surface step RuOF$_4$* + Zn* → RuOF$_3$* + ZnF* on the (0001) face of ruthenium by harmonic transition-state theory on r2SCAN+rVV10//rev-vdW-DF2 (remark: the same calculation in rev-vdW-DF2 missed its lab check on barriers; the saddle is only one stage's, and another may be higher; DFT didn't follow the whole path) -> log10 k$_{fwd}$ (s⁻¹ per site, unit coverages) at 200 °C 12.8, log10 k$_{fwd}$ (s⁻¹ per site, unit coverages) at 300 °C 12.7, log10 k$_{fwd}$ (s⁻¹ per site, unit coverages) at 400 °C 12.7, log10 of the site-normalized backward rate constant in s⁻¹ at unit coverages, 300 °C 6.3
the reaction MoF2* → MoF* + F* on Mo(110) precovered with 6.2 O per nm², 1.12 nm² cell by harmonic transition-state theory on RPBE//rev-vdW-DF2 (remark: the layer rearranges into a higher form than its reference, and a lower one may exist) -> log10(k$_f$/s⁻¹) at 200 °C 9.6, log10(k$_f$/s⁻¹) at 300 °C 10.2, log10(k$_f$/s⁻¹) at 400 °C 10.6, log10 of the site-normalized backward rate constant in s⁻¹ at unit coverages, 300 °C 10.4